LDA predicts that a Cu-for-Zn substitution (Cu(Zn)) in tetragonal Nb₂MoZn intermetallic (P4/mmm) (25% Cu-doped) has an average DOS within approximately ±0.4 eV of the Fermi level of 0.617 states/eV per atom. LDA predicts that the (010) face of monoclinic ordered In₀.₂Ga₀.₂Al₀.₆Sb (Cm) (8.8 Å thick film) has an ionisation energy of 4.8 eV. r2SCAN predicts that the (10-10) face of trigonal Ta₅Mo intermetallic (P-3m1) (12.0 Å thick film) has a workfunction of 3.8 eV. r2SCAN+D3(BJ) gives a sheet of In2Ga2S3Se (Cm) (2 layers) a theoretical energy gap of 1.9 eV. vdW-DF3-opt2 gives Zn substituting for Ga in Zr3GaN2 (P63/mmc) (1 in 6) an average DOS within approximately ±0.4 eV of the Fermi level of 0.479 states/eV per atom. PBEsol+DMFT predicts that a Sc-for-Cu substitution (Sc(Cu)) in T′-La₂CuO₄ (substitution level 1/5) has a largest paramagnetic-state d-shell local moment at long times of 0.097 μB and a largest instantaneous d-electron local moment of 0.620 μB. r2SCAN+SOC predicts that a Bi-for-Ge substitution (Bi(Ge)) in hexagonal nickel germanide Ni₂Ge (P6₃/mmc) (substitution level 1/12) has a substitution energy E_sub of 2.5 eV. HSE12s gives a Tl-for-Al substitution (Tl(Al)) (site 2 of 3) in orthorhombic Y₂MnPt₃Al₄ intermetallic (C222) (substitution level 1/12) an average DOS within approximately ±0.4 eV of the Fermi level of 0.483 states/eV per atom, a spin polarization around the Fermi energy of -2.61 %, a total spin moment ms of the cell of 11.84 μB and a maximum site-projected spin moment of 4.357 μB.